Calculated properties

Task: estimate the derived from a search for surface states (r2SCAN) result for Zn2AlO2N [Cmc21] (remark: may differ on a face or cut of like energy).
Answer: surface-to-bulk band gap ratio (semilocal DFT) 83 %

Q: What does derived from a search for surface states (r2SCAN) give for Cu₂GaAlTe₄ [I4̄] (remark: may differ on a face or cut of like energy)?
A: The surface-to-bulk band gap ratio (semilocal DFT) is 99 %.

Task: estimate the derived from a search for surface states (r2SCAN) result for zinc-blende BAs.
Answer: surface-to-bulk band gap ratio (semilocal DFT) 34 %

Q: What does derived from a search for surface states (r2SCAN) give for CaRh2O4 [Pnma] (remark: may differ on a face or cut of like energy)?
A: The surface-to-bulk band gap ratio (semilocal DFT) is 45 %.

Q: What does derived from a search for surface states (r2SCAN+rVV10) give for ordered CdTe₀.₇₅Se₀.₂₅ [Pmm2] (remark: may differ on a face or cut of like energy)?
A: The surface-to-bulk band gap ratio (semilocal DFT) is 100 %.

Q: What does derived from a search for surface states (r2SCAN+rVV10) give for AgCdInS₃ [Cc]?
A: The surface-to-bulk band gap ratio (semilocal DFT) is 99 %.

Q: What does derived from a search for surface states (r2SCAN) give for GaTa3O9 [Pmma] (remark: the crystal distorts in a learned potential)?
A: The surface-to-bulk band gap ratio (semilocal DFT) is 92 %.

Q: What does derived from a search for surface states (r2SCAN+rVV10) give for Ba₂SiTe₄ [P2₁/m] (remark: may differ on a face or cut of like energy)?
A: The surface-to-bulk band gap ratio (semilocal DFT) is 100 %.

Q: What does derived from a search for surface states (r2SCAN) give for Sr₃AlSbO₇ [I4mm] (remark: may differ on a face or cut of like energy; a learned potential puts a cut that couldn't be used 0.22 J/m² lower)?
A: The surface-to-bulk band gap ratio (semilocal DFT) is 60 %.

Q: What does derived from a search for surface states (r2SCAN) give for InOF [Fddd] (remark: may differ on a face or cut of like energy)?
A: The surface-to-bulk band gap ratio (semilocal DFT) is 95 %.

Task: estimate the derived from a search for surface states (r2SCAN) result for 6H-BaTiO₃ (remark: may differ on a face or cut of like energy; the crystal distorts in a learned potential).
Answer: surface-to-bulk band gap ratio (semilocal DFT) 87 %

Task: estimate the derived from a search for surface states (r2SCAN) result for dolomite-type MgSn(BO₃)₂ (remark: may differ on a face or cut of like energy).
Answer: surface-to-bulk band gap ratio (semilocal DFT) 66 %

Task: estimate the derived from a search for surface states (r2SCAN) result for Sn₆SiO₈ [F4̄3m] (remark: the crystal distorts in a learned potential).
Answer: surface-to-bulk band gap ratio (semilocal DFT) 90 %

Q: What does derived from a search for surface states (r2SCAN) give for Mg3HgO4 [Pmn21]?
A: The surface-to-bulk band gap ratio (semilocal DFT) is 93 %.

Q: What does derived from a search for surface states (r2SCAN) give for InV₃O₉ [C2/c] (remark: may differ on a face or cut of like energy; a learned potential puts a cut that couldn't be used 0.12 J/m² lower)?
A: The surface-to-bulk band gap ratio (semilocal DFT) is 82 %.

Task: estimate the derived from a search for surface states (r2SCAN+rVV10) result for rock-salt PbTe [Fm3̄m].
Answer: surface-to-bulk band gap ratio (semilocal DFT) 94 %

Task: estimate the derived from a search for surface states (r2SCAN) result for Lu2Sn2O7 [Fd-3m] (remark: may differ on a face or cut of like energy; a learned potential puts a cut that couldn't be used 0.33 J/m² lower).
Answer: surface-to-bulk band gap ratio (semilocal DFT) 18 %

Q: What does derived from a search for surface states (r2SCAN) give for ScInO₃ [R3̄] (remark: may differ on a face or cut of like energy)?
A: The surface-to-bulk band gap ratio (semilocal DFT) is 85 %.

Q: What does derived from a search for surface states (r2SCAN) give for ZnBe₂Te₃ [Cc] (remark: may differ on a face or cut of like energy)?
A: The surface-to-bulk band gap ratio (semilocal DFT) is 90 %.

Task: estimate the derived from a search for surface states (r2SCAN+rVV10) result for BiGaTe [Pnma] (remark: may differ on a face or cut of like energy).
Answer: surface-to-bulk band gap ratio (semilocal DFT) 100 %

Task: estimate the derived from a search for surface states (r2SCAN) result for Cd₂SiO₄ [Pnma] (remark: may differ on a face or cut of like energy).
Answer: surface-to-bulk band gap ratio (semilocal DFT) 84 %

Task: estimate the derived from a search for surface states (r2SCAN) result for InP₃O₉ [P1̄] (remark: may differ on a face or cut of like energy).
Answer: surface-to-bulk band gap ratio (semilocal DFT) 45 %

Q: What does derived from a search for surface states (r2SCAN) give for Y₄O₄S₃ [Amm2]?
A: The surface-to-bulk band gap ratio (semilocal DFT) is 84 %.

Task: estimate the derived from a search for surface states (r2SCAN) result for GaGeSe [R3̄m].
Answer: surface-to-bulk band gap ratio (semilocal DFT) 100 %

Q: What does derived from a search for surface states (r2SCAN) give for ZrOSe [P2₁3] (remark: may differ on a face or cut of like energy)?
A: The surface-to-bulk band gap ratio (semilocal DFT) is 97 %.

Task: estimate the derived from a search for surface states (r2SCAN) result for T2-MgAl₂C₂ [P3̄m1].
Answer: surface-to-bulk band gap ratio (semilocal DFT) 98 %

Q: What does derived from a search for surface states (r2SCAN) give for orthorhombic LaGaO₃ (remark: may differ on a face or cut of like energy)?
A: The surface-to-bulk band gap ratio (semilocal DFT) is 76 %.

Q: What does derived from a search for surface states (r2SCAN) give for Cu₄CdZnGe₂S₈ [P4̄2m]?
A: The surface-to-bulk band gap ratio (semilocal DFT) is 100 %.

Q: What does derived from a search for surface states (r2SCAN) give for scheelite-type PbWO4 [I41/a] (remark: may differ on a face or cut of like energy)?
A: The surface-to-bulk band gap ratio (semilocal DFT) is 100 %.

Q: What does derived from a search for surface states (r2SCAN) give for rocksaline MgMoN₂ (remark: may differ on a face or cut of like energy)?
A: The surface-to-bulk band gap ratio (semilocal DFT) is 0.00 %.

Q: What does derived from a search for surface states (r2SCAN) give for ZnBeTe2 [I-42d] (remark: may differ on a face or cut of like energy)?
A: The surface-to-bulk band gap ratio (semilocal DFT) is 94 %.

Q: What does derived from a search for surface states (r2SCAN+rVV10) give for BaAg2Te2 [Pnma] (remark: may differ on a face or cut of like energy)?
A: The surface-to-bulk band gap ratio (semilocal DFT) is 100 %.